Relaxed structures from a DFT study of P at the Σ13 (431)[-111] symmetric tilt grain boundary in fcc Cu

They can include metastable forms and reference structures, such as a clean host or a free molecule. Learned potentials proposed many of the starting structures, and made any amorphous part.

A periodic cell (203 Cu and 1 P atoms), relaxed in r2SCAN with the first 30 atoms held:
204
Lattice="8.2576 5.2632 0 -2.0644 10.5264 0 0 0 24.3957" pbc="T T T"
Cu -0.011 1.46 0
Cu 4.099 2.841 0
Cu 1.796 4.2 0
Cu 4.048 5.269 0
Cu 2.053 6.723 0
Cu -0.03 8.105 0
Cu 6.164 8.105 0
Cu 3.86 9.463 0
Cu -0.081 10.531 0
Cu 6.112 10.532 0
Cu 4.118 11.986 0
Cu 5.925 14.727 0
Cu 0.014 5.767 1.167
Cu 6.208 5.767 1.167
Cu 2.079 11.029 1.167
Cu 2.089 2.034 1.319
Cu 4.154 7.297 1.319
Cu 6.218 12.56 1.319
Cu -0.046 3.351 1.593
Cu 2.018 8.614 1.593
Cu 4.084 13.877 1.593
Cu -0.046 3.351 22.803
Cu 2.018 8.614 22.803
Cu 4.084 13.877 22.803
Cu 2.089 2.034 23.076
Cu 4.154 7.297 23.076
Cu 6.218 12.56 23.076
Cu 0.014 5.767 23.229
Cu 6.208 5.767 23.229
Cu 2.079 11.029 23.229
Cu 4.132 4.703 2.212
Cu 0.003 9.971 2.215
Cu 6.198 9.971 2.215
Cu 0.05 0.906 2.394
Cu 2.115 6.164 2.395
Cu 4.181 11.431 2.392
Cu 0.013 7.604 2.754
Cu 6.206 7.604 2.753
Cu 2.077 12.866 2.753
Cu 2.032 3.76 3.073
Cu 4.097 9.024 3.07
Cu 6.16 14.289 3.069
Cu 0.02 5.156 3.518
Cu 6.212 5.155 3.516
Cu 2.085 10.416 3.515
Cu 2.084 1.343 3.807
Cu 4.148 6.603 3.803
Cu 6.215 11.87 3.805
Cu 0.003 2.737 4.138
Cu 2.066 7.996 4.136
Cu 4.132 13.263 4.136
Cu 4.119 4.141 4.564
Cu -0.01 9.405 4.566
Cu 6.184 9.405 4.566
Cu 0.016 0.313 4.866
Cu 2.079 5.572 4.873
Cu 4.146 10.839 4.864
Cu 0.015 6.994 5.218
Cu 6.207 6.992 5.213
Cu 2.078 12.253 5.211
Cu 2.058 3.142 5.575
Cu 4.122 8.404 5.567
Cu 6.188 13.67 5.569
Cu 0.002 4.55 5.94
Cu 6.196 4.551 5.937
Cu 2.066 9.809 5.935
Cu 4.135 5.986 6.262
Cu 0.006 11.252 6.268
Cu 6.2 11.251 6.263
Cu 0.013 2.133 6.631
Cu 2.077 7.392 6.63
Cu 4.141 12.66 6.624
Cu 4.123 3.543 6.979
Cu -0.003 8.812 6.99
Cu 6.189 8.809 6.983
Cu 4.122 10.222 7.329
Cu 6.191 15.488 7.336
Cu 2.056 4.954 7.354
Cu 0.016 6.392 7.639
Cu 6.213 6.394 7.637
Cu 2.082 11.651 7.63
Cu 2.07 2.541 8.076
Cu 4.133 7.803 8.052
Cu 6.198 13.065 8.054
Cu -0.012 3.934 8.405
Cu 2.057 9.193 8.399
Cu 4.123 14.464 8.394
Cu 4.121 5.381 8.681
Cu 6.182 10.64 8.683
Cu -0.002 10.656 8.697
Cu 0.049 1.501 9.128
Cu 2.099 6.768 9.127
Cu 4.167 12.032 9.107
Cu 4.137 2.924 9.415
Cu -0.007 8.196 9.438
Cu 6.187 8.194 9.435
Cu 4.094 9.635 9.811
Cu 6.156 14.89 9.815
Cu 2.006 4.37 9.853
Cu -0.012 5.846 10.008
Cu 6.211 5.83 10.003
Cu 2.077 11.094 9.995
Cu 4.181 7.184 10.571
Cu 6.231 12.434 10.571
Cu 2.13 1.932 10.669
Cu -0.046 3.196 10.87
Cu 2.04 8.49 10.878
Cu 4.114 13.744 10.865
Cu 4.15 4.761 11.018
Cu 0 10.019 11.033
Cu 6.211 10.02 11.04
Cu 0.218 0.978 12.1
P 2.17 3.816 12.191
Cu 0.195 5.176 12.214
Cu 6.267 5.211 12.214
Cu 2.375 6.33 12.152
Cu 0.024 7.627 12.185
Cu 6.204 7.65 12.173
Cu 4.139 9.05 12.195
Cu 2.149 10.513 12.21
Cu 4.402 11.571 12.152
Cu 2.12 12.936 12.184
Cu 6.214 14.275 12.199
Cu 4.126 4.748 13.374
Cu -0.027 10.013 13.36
Cu 6.194 10.002 13.358
Cu -0.072 3.154 13.504
Cu 2.024 8.47 13.506
Cu 4.098 13.72 13.522
Cu 2.103 1.917 13.693
Cu 4.164 7.171 13.801
Cu 6.207 12.417 13.807
Cu -0.042 5.838 14.405
Cu 6.178 5.817 14.416
Cu 2.042 11.085 14.417
Cu 1.974 4.352 14.531
Cu 4.067 9.625 14.579
Cu 6.128 14.875 14.582
Cu -0.028 8.189 14.95
Cu 4.115 2.914 14.977
Cu 6.166 8.181 14.958
Cu 0.027 1.49 15.27
Cu 2.078 6.756 15.265
Cu 4.144 12.02 15.289
Cu 4.093 5.368 15.712
Cu -0.032 10.645 15.697
Cu 6.155 10.629 15.713
Cu -0.033 3.921 15.983
Cu 2.034 9.181 15.995
Cu 4.101 14.449 16.005
Cu 2.05 2.53 16.31
Cu 4.114 7.79 16.333
Cu 6.179 13.052 16.337
Cu -0.002 6.385 16.759
Cu 6.194 6.384 16.766
Cu 2.06 11.642 16.771
Cu 2.036 4.943 17.036
Cu 4.1 10.21 17.066
Cu 6.17 15.477 17.06
Cu 4.105 3.535 17.417
Cu -0.022 8.805 17.403
Cu 6.172 8.799 17.412
Cu 0 2.126 17.763
Cu 2.062 7.384 17.762
Cu 4.126 12.65 17.772
Cu 4.119 5.977 18.131
Cu -0.01 11.244 18.126
Cu 6.185 11.242 18.132
Cu -0.013 4.541 18.454
Cu 6.18 4.541 18.461
Cu 2.049 9.8 18.462
Cu 2.047 3.134 18.818
Cu 4.11 8.394 18.825
Cu 6.175 13.661 18.825
Cu 0.002 6.988 19.176
Cu 6.197 6.985 19.183
Cu 2.067 12.246 19.186
Cu 0.005 0.307 19.529
Cu 2.068 5.566 19.52
Cu 4.134 10.831 19.53
Cu 4.109 4.134 19.833
Cu -0.022 9.4 19.83
Cu 6.174 9.399 19.831
Cu -0.004 2.731 20.256
Cu 2.058 7.99 20.256
Cu 4.124 13.255 20.262
Cu 2.079 1.337 20.589
Cu 4.141 6.597 20.59
Cu 6.207 11.862 20.592
Cu 6.205 5.15 20.881
Cu 0.012 5.151 20.878
Cu 2.077 10.409 20.882
Cu 2.027 3.757 21.321
Cu 4.091 9.018 21.321
Cu 6.155 14.284 21.324
Cu 0.008 7.601 21.64
Cu 6.202 7.599 21.64
Cu 2.073 12.862 21.643
Cu 0.048 0.902 22.002
Cu 2.112 6.164 21.999
Cu 4.178 11.423 22.005
Cu 4.127 4.701 22.184
Cu -0.001 9.966 22.182
Cu 6.192 9.962 22.183

A periodic cell (204 Cu and 1 P atoms), relaxed in r2SCAN with the first 30 atoms held:
205
Lattice="8.2576 5.2632 0 -2.0644 10.5264 0 0 0 24.3957" pbc="T T T"
Cu -0.011 1.46 0
Cu 4.099 2.841 0
Cu 1.796 4.2 0
Cu 4.048 5.269 0
Cu 2.053 6.723 0
Cu -0.03 8.105 0
Cu 6.164 8.105 0
Cu 3.86 9.463 0
Cu -0.081 10.531 0
Cu 6.112 10.532 0
Cu 4.118 11.986 0
Cu 5.925 14.727 0
Cu 0.014 5.767 1.167
Cu 6.208 5.767 1.167
Cu 2.079 11.029 1.167
Cu 2.089 2.034 1.319
Cu 4.154 7.297 1.319
Cu 6.218 12.56 1.319
Cu -0.046 3.351 1.593
Cu 2.018 8.614 1.593
Cu 4.084 13.877 1.593
Cu -0.046 3.351 22.803
Cu 2.018 8.614 22.803
Cu 4.084 13.877 22.803
Cu 2.089 2.034 23.076
Cu 4.154 7.297 23.076
Cu 6.218 12.56 23.076
Cu 0.014 5.767 23.229
Cu 6.208 5.767 23.229
Cu 2.079 11.029 23.229
Cu 4.127 4.699 2.2
Cu -0.002 9.952 2.202
Cu 6.192 9.958 2.206
Cu 0.05 0.888 2.372
Cu 2.114 6.167 2.385
Cu 4.178 11.419 2.384
Cu 6.202 7.598 2.739
Cu 2.075 12.861 2.745
Cu 0.01 7.592 2.751
Cu 2.028 3.763 3.045
Cu 4.094 9.018 3.069
Cu 6.156 14.275 3.056
Cu 0.014 5.141 3.507
Cu 6.204 5.143 3.497
Cu 2.078 10.408 3.51
Cu 2.08 1.33 3.774
Cu 4.143 6.599 3.788
Cu 6.208 11.851 3.791
Cu -0.004 2.723 4.1
Cu 2.063 7.992 4.134
Cu 4.125 13.245 4.117
Cu 4.112 4.136 4.539
Cu -0.015 9.384 4.545
Cu 6.181 9.389 4.557
Cu 0.005 0.293 4.823
Cu 2.073 5.571 4.848
Cu 4.136 10.822 4.856
Cu 0.007 6.968 5.201
Cu 6.192 6.979 5.183
Cu 2.069 12.244 5.199
Cu 2.051 3.139 5.508
Cu 6.18 13.642 5.538
Cu 4.118 8.393 5.565
Cu -0.002 4.528 5.924
Cu 6.183 4.53 5.898
Cu 2.059 9.8 5.933
Cu 4.119 5.978 6.239
Cu -0.006 11.229 6.21
Cu 6.19 11.224 6.25
Cu -0.01 2.118 6.55
Cu 2.07 7.386 6.621
Cu 4.131 12.636 6.601
Cu 4.119 3.542 6.942
Cu -0.011 8.771 6.95
Cu 6.184 8.79 6.979
Cu 2.053 4.954 7.311
Cu 4.115 10.203 7.331
Cu 6.168 15.455 7.264
Cu 0.007 6.355 7.62
Cu 6.173 6.373 7.585
Cu 2.065 11.642 7.62
Cu 2.051 2.544 7.92
Cu 6.184 13.032 8.017
Cu 4.124 7.793 8.056
Cu 4.115 14.44 8.347
Cu -0.014 3.903 8.395
Cu 2.053 9.183 8.403
Cu -0.037 10.595 8.606
Cu 4.107 5.366 8.666
Cu 6.175 10.617 8.681
Cu -0.041 1.482 8.966
Cu 2.102 6.755 9.095
Cu 4.146 12.008 9.095
Cu 4.126 2.933 9.374
Cu 0.008 8.148 9.389
Cu 6.161 8.171 9.437
Cu 6.16 14.869 9.746
Cu 2.012 4.38 9.818
Cu 4.072 9.624 9.847
Cu 6.201 5.795 9.947
Cu 0.011 5.807 9.987
Cu 2.031 11.076 9.982
Cu 1.977 1.937 10.226
Cu 6.271 12.426 10.528
Cu 4.191 7.126 10.587
Cu 4.171 13.749 10.802
Cu -0.062 3.124 10.874
Cu 2.071 8.408 10.901
Cu 4.146 4.714 11.02
Cu 0 9.896 10.984
Cu 6.244 10.001 11.032
Cu 2.16 3.605 12.201
Cu 0.219 5.134 12.172
Cu 6.293 5.201 12.16
Cu 2.407 6.214 12.219
Cu 0.051 7.57 12.185
Cu 4.279 8.966 12.202
Cu 2.451 10.439 12.197
Cu 4.593 11.623 12.233
P 0.541 11.727 12.185
Cu 6.233 14.254 12.184
Cu 6.29 7.617 12.273
Cu 2.387 12.986 12.273
Cu 0.194 0.966 12.694
Cu 4.178 4.745 13.377
Cu 0.065 9.876 13.407
Cu 6.257 10.036 13.368
Cu 2.09 8.404 13.502
Cu -0.016 3.26 13.617
Cu 4.225 13.794 13.607
Cu 4.204 7.144 13.842
Cu 6.317 12.451 13.875
Cu 2.056 1.978 14.171
Cu 0.064 5.818 14.382
Cu 6.272 5.834 14.386
Cu 2.083 11.099 14.413
Cu 2.074 4.41 14.607
Cu 4.104 9.64 14.554
Cu 6.219 14.894 14.638
Cu 4.183 2.958 15.028
Cu 0.047 8.153 15.024
Cu 6.186 8.202 14.981
Cu 2.137 6.771 15.323
Cu 4.195 12.031 15.293
Cu 0.015 1.51 15.408
Cu 4.169 5.392 15.729
Cu 6.22 10.639 15.719
Cu 0.012 10.615 15.786
Cu 0.027 3.938 16.038
Cu 2.085 9.203 15.995
Cu 4.164 14.475 16.042
Cu 4.152 7.814 16.358
Cu 6.22 13.058 16.379
Cu 2.095 2.565 16.482
Cu 0.041 6.369 16.776
Cu 6.218 6.391 16.79
Cu 2.101 11.661 16.773
Cu 2.098 4.975 17.1
Cu 4.149 10.225 17.064
Cu 6.207 15.476 17.127
Cu 0.018 8.789 17.45
Cu 6.212 8.807 17.428
Cu 4.16 3.562 17.455
Cu 0.022 2.131 17.837
Cu 2.097 7.405 17.787
Cu 4.161 12.656 17.79
Cu 6.218 11.243 18.147
Cu 4.155 5.998 18.158
Cu 0.024 11.245 18.184
Cu 0.026 4.545 18.483
Cu 6.215 4.549 18.493
Cu 2.087 9.817 18.464
Cu 4.141 8.411 18.84
Cu 2.077 3.154 18.893
Cu 6.203 13.657 18.861
Cu 0.029 6.982 19.196
Cu 6.218 6.992 19.207
Cu 2.093 12.258 19.195
Cu 4.158 10.838 19.54
Cu 0.029 0.306 19.572
Cu 2.096 5.586 19.553
Cu 6.199 9.404 19.843
Cu 4.136 4.15 19.855
Cu 0.007 9.398 19.851
Cu 0.011 2.734 20.296
Cu 2.079 8.003 20.269
Cu 4.141 13.258 20.278
Cu 2.096 1.34 20.619
Cu 4.159 6.61 20.607
Cu 6.222 11.861 20.606
Cu 0.029 5.154 20.892
Cu 6.22 5.153 20.896
Cu 2.094 10.419 20.886
Cu 4.103 9.027 21.334
Cu 6.166 14.284 21.343
Cu 2.039 3.773 21.356
Cu 0.017 7.599 21.648
Cu 6.21 7.604 21.656
Cu 2.083 12.87 21.652
Cu 0.056 0.895 22.022
Cu 2.121 6.173 22.012
Cu 4.184 11.426 22.013
Cu 4.138 4.71 22.191
Cu 0.008 9.961 22.191
Cu 6.2 9.966 22.189

A periodic cell (203 Cu and 1 P atoms), relaxed in r2SCAN with the first 30 atoms held:
204
Lattice="8.2576 5.2632 0 -2.0644 10.5264 0 0 0 24.3957" pbc="T T T"
Cu -0.011 1.46 0
Cu 4.099 2.841 0
Cu 1.796 4.2 0
Cu 4.048 5.269 0
Cu 2.053 6.723 0
Cu -0.03 8.105 0
Cu 6.164 8.105 0
Cu 3.86 9.463 0
Cu -0.081 10.531 0
Cu 6.112 10.532 0
Cu 4.118 11.986 0
Cu 5.925 14.727 0
Cu 0.014 5.767 1.167
Cu 6.208 5.767 1.167
Cu 2.079 11.029 1.167
Cu 2.089 2.034 1.319
Cu 4.154 7.297 1.319
Cu 6.218 12.56 1.319
Cu -0.046 3.351 1.593
Cu 2.018 8.614 1.593
Cu 4.084 13.877 1.593
Cu -0.046 3.351 22.803
Cu 2.018 8.614 22.803
Cu 4.084 13.877 22.803
Cu 2.089 2.034 23.076
Cu 4.154 7.297 23.076
Cu 6.218 12.56 23.076
Cu 0.014 5.767 23.229
Cu 6.208 5.767 23.229
Cu 2.079 11.029 23.229
Cu 4.128 4.696 2.208
Cu -0.001 9.966 2.209
Cu 6.195 9.966 2.213
Cu 0.05 0.904 2.389
Cu 2.115 6.16 2.387
Cu 4.179 11.424 2.385
Cu 0.01 7.6 2.748
Cu 2.075 12.861 2.745
Cu 6.206 7.601 2.752
Cu 2.03 3.755 3.071
Cu 4.093 9.017 3.064
Cu 6.157 14.287 3.061
Cu 0.016 5.149 3.514
Cu 6.207 5.15 3.509
Cu 2.077 10.407 3.504
Cu 2.08 1.337 3.799
Cu 4.148 6.594 3.796
Cu 6.211 11.865 3.801
Cu -0.001 2.731 4.137
Cu 2.062 7.986 4.127
Cu 4.128 13.256 4.122
Cu 4.116 4.13 4.559
Cu -0.018 9.396 4.554
Cu 6.179 9.398 4.565
Cu 4.137 10.827 4.846
Cu 0.008 0.307 4.856
Cu 2.075 5.563 4.86
Cu 0.009 6.984 5.209
Cu 6.204 6.984 5.21
Cu 2.071 12.244 5.194
Cu 2.053 3.133 5.57
Cu 4.117 8.386 5.554
Cu 6.183 13.666 5.555
Cu -0.004 4.542 5.937
Cu 6.191 4.542 5.923
Cu 2.053 9.793 5.913
Cu 4.131 5.97 6.256
Cu -0.006 11.239 6.251
Cu 6.193 11.244 6.256
Cu 0.008 2.122 6.627
Cu 2.074 7.375 6.616
Cu 4.137 12.65 6.598
Cu 4.115 3.529 6.975
Cu -0.014 8.797 6.974
Cu 6.18 8.79 6.982
Cu 2.051 4.951 7.338
Cu 4.11 10.197 7.294
Cu 6.182 15.482 7.326
Cu 0.019 6.39 7.63
Cu 6.207 6.378 7.625
Cu 2.061 11.638 7.598
Cu 4.13 7.772 8.047
Cu 6.202 13.059 8.042
Cu 2.058 2.519 8.06
Cu -0.019 3.913 8.394
Cu 2.029 9.159 8.369
Cu 4.109 14.45 8.372
Cu 4.109 5.369 8.681
Cu -0.023 10.629 8.679
Cu 6.192 10.623 8.657
Cu 4.151 12.036 9.023
Cu 0.029 1.495 9.132
Cu 2.107 6.768 9.143
Cu 4.095 2.933 9.421
Cu 6.181 8.165 9.445
Cu -0.02 8.184 9.454
Cu 4.078 9.569 9.739
Cu 2.007 4.356 9.804
Cu 6.137 14.876 9.801
Cu 2.04 11.059 9.945
Cu -0.008 5.819 9.978
Cu 6.182 5.796 9.976
Cu 2.107 1.913 10.616
Cu 4.177 7.183 10.647
Cu 6.243 12.445 10.625
Cu -0.036 3.233 10.881
Cu 2.022 8.492 10.903
Cu 4.104 13.76 10.883
Cu 4.101 4.76 11.031
Cu -0.034 10.028 11.035
Cu 6.178 10.014 11.033
P 4.087 11.427 11.307
Cu 0.256 1.086 12.227
Cu 2.066 3.818 12.2
Cu 0.065 5.269 12.194
Cu 6.258 5.269 12.195
Cu 2.32 6.339 12.238
Cu 0.012 7.696 12.228
Cu 6.213 7.706 12.214
Cu 4.137 9.149 12.222
Cu 2.096 10.583 12.216
Cu 6.209 14.371 12.219
Cu 2.088 13.004 12.251
Cu 4.115 4.777 13.371
Cu -0.008 10.036 13.378
Cu 6.208 10.021 13.396
Cu -0.015 3.242 13.526
Cu 2.047 8.528 13.532
Cu 4.123 13.789 13.561
Cu 2.128 1.917 13.793
Cu 4.184 7.205 13.766
Cu 6.25 12.463 13.84
Cu 0.013 5.842 14.41
Cu 6.198 5.839 14.41
Cu 2.064 11.068 14.46
Cu 2.02 4.367 14.598
Cu 4.094 9.611 14.645
Cu 6.153 14.899 14.607
Cu 4.128 2.923 14.955
Cu 0.004 8.202 14.973
Cu 6.185 8.193 14.968
Cu 0.043 1.515 15.27
Cu 2.11 6.775 15.268
Cu 4.164 12.042 15.317
Cu 4.118 5.386 15.714
Cu -0.021 10.644 15.732
Cu 6.18 10.655 15.721
Cu -0.013 3.937 16.008
Cu 2.052 9.184 16.033
Cu 4.114 14.462 16.016
Cu 2.07 2.538 16.342
Cu 4.132 7.787 16.36
Cu 6.196 13.07 16.356
Cu 0.019 6.394 16.77
Cu 6.212 6.393 16.766
Cu 2.08 11.658 16.789
Cu 2.057 4.961 17.067
Cu 4.123 10.224 17.088
Cu 6.182 15.491 17.077
Cu 4.121 3.547 17.415
Cu -0.01 8.807 17.427
Cu 6.187 8.809 17.418
Cu 0.014 2.134 17.771
Cu 2.077 7.389 17.78
Cu 4.141 12.663 17.797
Cu 4.136 5.982 18.141
Cu 0.005 11.252 18.145
Cu 6.201 11.253 18.143
Cu 0.001 4.55 18.465
Cu 6.193 4.551 18.468
Cu 2.065 9.808 18.477
Cu 2.057 3.142 18.832
Cu 4.124 8.402 18.839
Cu 6.186 13.67 18.84
Cu 0.015 6.991 19.192
Cu 6.209 6.992 19.186
Cu 2.078 12.256 19.196
Cu 0.016 0.314 19.539
Cu 2.08 5.573 19.537
Cu 4.145 10.838 19.543
Cu 4.119 4.139 19.837
Cu -0.01 9.404 19.839
Cu 6.185 9.404 19.836
Cu 0.003 2.735 20.263
Cu 2.067 7.995 20.268
Cu 4.132 13.263 20.273
Cu 2.085 1.341 20.599
Cu 4.15 6.603 20.595
Cu 6.214 11.868 20.599
Cu 0.02 5.153 20.884
Cu 6.214 5.155 20.883
Cu 2.083 10.416 20.888
Cu 2.032 3.761 21.33
Cu 4.096 9.023 21.331
Cu 6.161 14.29 21.332
Cu 0.012 7.603 21.648
Cu 6.206 7.602 21.643
Cu 2.077 12.867 21.649
Cu 0.052 0.904 22.008
Cu 2.117 6.164 22.007
Cu 4.18 11.427 22.009
Cu 4.133 4.707 22.184
Cu 0.002 9.968 22.186
Cu 6.197 9.965 22.185

A periodic cell (203 Cu and 1 P atoms), relaxed in r2SCAN with the first 30 atoms held:
204
Lattice="8.2576 5.2632 0 -2.0644 10.5264 0 0 0 24.3957" pbc="T T T"
Cu -0.011 1.46 0
Cu 4.099 2.841 0
Cu 1.796 4.2 0
Cu 4.048 5.269 0
Cu 2.053 6.723 0
Cu -0.03 8.105 0
Cu 6.164 8.105 0
Cu 3.86 9.463 0
Cu -0.081 10.531 0
Cu 6.112 10.532 0
Cu 4.118 11.986 0
Cu 5.925 14.727 0
Cu 0.014 5.767 1.167
Cu 6.208 5.767 1.167
Cu 2.079 11.029 1.167
Cu 2.089 2.034 1.319
Cu 4.154 7.297 1.319
Cu 6.218 12.56 1.319
Cu -0.046 3.351 1.593
Cu 2.018 8.614 1.593
Cu 4.084 13.877 1.593
Cu -0.046 3.351 22.803
Cu 2.018 8.614 22.803
Cu 4.084 13.877 22.803
Cu 2.089 2.034 23.076
Cu 4.154 7.297 23.076
Cu 6.218 12.56 23.076
Cu 0.014 5.767 23.229
Cu 6.208 5.767 23.229
Cu 2.079 11.029 23.229
Cu 4.125 4.691 2.211
Cu -0.006 9.955 2.21
Cu 6.189 9.958 2.212
Cu 0.048 0.895 2.391
Cu 2.113 6.15 2.39
Cu 4.177 11.42 2.391
Cu 0.009 7.592 2.756
Cu 6.202 7.592 2.755
Cu 2.072 12.855 2.752
Cu 2.027 3.745 3.082
Cu 4.09 9.009 3.078
Cu 6.154 14.275 3.072
Cu 0.012 5.141 3.517
Cu 6.204 5.139 3.513
Cu 2.075 10.397 3.506
Cu 4.142 6.584 3.805
Cu 0.009 11.847 3.812
Cu 6.208 11.853 3.803
Cu -0.006 2.718 4.135
Cu 2.061 7.969 4.134
Cu 4.124 13.245 4.133
Cu 4.11 4.12 4.566
Cu -0.019 9.381 4.567
Cu 6.173 9.381 4.563
Cu 0.004 0.288 4.868
Cu 2.069 5.547 4.871
Cu 4.136 10.816 4.86
Cu 0.004 6.976 5.22
Cu 6.195 6.967 5.212
Cu 2.063 12.23 5.201
Cu 2.044 3.109 5.584
Cu 4.116 8.372 5.574
Cu 6.175 13.643 5.574
Cu -0.014 4.524 5.934
Cu 6.179 4.524 5.936
Cu 2.07 9.769 5.91
Cu 4.118 5.956 6.269
Cu -0.006 11.219 6.273
Cu 6.184 11.215 6.258
Cu -0.014 2.117 6.62
Cu 2.063 7.356 6.635
Cu 4.123 12.629 6.616
Cu 4.094 3.512 6.992
Cu -0.03 8.782 7.004
Cu 6.166 8.78 6.988
Cu 2.031 4.906 7.346
Cu 4.1 10.197 7.335
Cu 6.158 15.457 7.341
Cu -0.003 6.36 7.627
Cu 6.194 6.372 7.631
Cu 2.084 11.637 7.602
Cu 2.059 2.46 8.11
Cu 4.113 7.775 8.073
Cu 6.151 12.99 8.056
Cu -0.033 3.871 8.397
Cu 2.025 9.15 8.387
Cu 4.081 14.419 8.38
Cu 4.078 5.358 8.685
P -0.09 10.59 8.669
Cu 6.15 10.599 8.688
Cu 2.076 6.742 9.142
Cu 4.123 12.003 9.146
Cu 0.046 1.453 9.181
Cu 4.111 2.93 9.473
Cu -0.04 8.131 9.463
Cu 6.176 8.154 9.46
Cu 1.988 4.321 9.808
Cu 4.035 9.608 9.809
Cu 6.073 14.809 9.795
Cu 1.966 11.07 9.917
Cu -0.035 5.776 9.959
Cu 6.153 5.787 9.961
Cu 4.158 7.173 10.634
Cu 6.215 12.405 10.643
Cu 2.121 1.946 10.788
Cu -0.044 3.222 10.91
Cu 2.023 8.477 10.903
Cu 4.08 13.736 10.901
Cu 4.071 4.773 11.043
Cu -0.082 10.037 10.971
Cu 6.136 9.998 11.036
Cu 2.113 10.568 12.142
Cu 2.048 3.891 12.231
Cu 0.027 5.306 12.183
Cu 6.243 5.269 12.178
Cu 0.016 7.729 12.21
Cu 6.202 7.7 12.241
Cu 4.113 9.089 12.209
Cu 6.184 14.347 12.194
Cu 0.212 1.078 12.348
Cu 2.304 6.367 12.312
Cu 4.376 11.603 12.303
Cu 2.09 12.996 12.254
Cu -0.016 10.066 13.323
Cu 4.116 4.804 13.381
Cu 6.168 10.054 13.372
Cu -0.03 3.293 13.538
Cu 2.037 8.563 13.53
Cu 4.11 13.799 13.54
Cu 2.114 1.958 13.786
Cu 4.176 7.217 13.82
Cu 6.249 12.469 13.806
Cu 0.014 5.856 14.404
Cu 6.211 5.861 14.394
Cu 2.081 11.119 14.379
Cu 2.026 4.396 14.619
Cu 4.085 9.658 14.602
Cu 6.157 14.924 14.584
Cu -0.006 8.23 14.943
Cu 4.123 2.954 14.959
Cu 6.187 8.222 14.966
Cu 0.046 1.54 15.264
Cu 2.105 6.807 15.267
Cu 4.17 12.059 15.273
Cu 4.126 5.409 15.723
Cu -0.001 10.67 15.691
Cu 6.187 10.668 15.719
Cu -0.012 3.959 16.012
Cu 6.184 3.959 16.004
Cu 2.053 9.225 16.004
Cu 2.07 2.557 16.341
Cu 4.133 7.825 16.348
Cu 6.2 13.089 16.336
Cu 0.02 6.419 16.759
Cu 6.215 6.415 16.76
Cu 2.083 11.675 16.754
Cu 2.061 4.986 17.072
Cu 4.125 10.246 17.07
Cu 6.193 15.51 17.057
Cu 4.124 3.562 17.413
Cu -0.004 8.83 17.405
Cu 6.187 8.827 17.419
Cu 0.015 2.15 17.768
Cu 2.08 7.415 17.768
Cu 4.143 12.676 17.766
Cu 4.14 6.005 18.139
Cu 0.01 11.265 18.127
Cu 6.203 11.269 18.136
Cu 0.003 4.568 18.462
Cu 6.199 4.566 18.458
Cu 2.068 9.828 18.46
Cu 2.06 3.156 18.829
Cu 4.124 8.42 18.834
Cu 6.19 13.684 18.825
Cu 0.018 7.007 19.181
Cu 6.211 7.005 19.184
Cu 2.081 12.267 19.18
Cu 0.019 0.324 19.529
Cu 2.083 5.589 19.535
Cu 4.147 10.852 19.534
Cu 4.122 4.152 19.831
Cu -0.007 9.416 19.828
Cu 6.186 9.418 19.833
Cu 0.004 2.747 20.26
Cu 2.069 8.009 20.261
Cu 4.133 13.273 20.258
Cu 2.087 1.352 20.588
Cu 4.152 6.614 20.594
Cu 6.217 11.88 20.591
Cu 0.023 5.165 20.881
Cu 6.215 5.163 20.88
Cu 2.086 10.427 20.88
Cu 2.034 3.769 21.329
Cu 4.098 9.033 21.332
Cu 6.162 14.296 21.327
Cu 0.013 7.61 21.645
Cu 6.206 7.611 21.645
Cu 2.078 12.872 21.643
Cu 0.052 0.911 22.001
Cu 2.117 6.173 22.004
Cu 4.181 11.437 22.003
Cu 4.135 4.712 22.181
Cu 0.005 9.978 22.178
Cu 6.2 9.977 22.181
